{"formula": "LiCu2AsS4", "sg": "I-42m", "xc": "r2SCAN with spin-orbit coupling", "VB-edge spin splitting Δv from r2SCAN [meV]": 0.000, "r²SCAN linear spin-splitting constant α_VBM [eV Å]": 0.08, "r2SCAN Rashba fraction of the VBM spin texture [%]": 0.00, "spin splitting at the bottom of the conduction band with the r2SCAN meta-GGA [meV]": 0.000, "coefficient of the k-linear term in the conduction-band-edge spin splitting calculated with r2SCAN [eV Å]": 0.03}